When ordered Hf0.25Ti0.75Si [No. 6] ((001) plane strained biaxially by -1%) is calculated with SevenNet-0 (machine-learned potential), the elastic strain energy is 2.000 meV atom⁻¹ and the mean biaxial stress (tension positive) is -2.057 GPa.